Calculated properties

At the HSE06 on r2SCAN geometries level, an O atom (bonded to 1 In and 2 Ga; 3.94 Å from the defect) at interstitial H (charge -1; as a hydroxyl; nearest metals Ga at 2.4 Å, In at 2.5 Å, In at 2.8 Å, In at 3.2 Å and Zn at 3.3 Å) in a-InGaZnO4 (cooling rate 3 K/ps) (remark: such values missed their lab check; a learned potential made the glass; it may ionize in a larger cell; metals trap two of the electrons, and in HSE06 such forms are almost never as stable as charge +1; includes a lasting rearrangement of the glass) shows a nuclear quadrupole coupling constant C_Q of ¹⁷O of 2.09 MHz.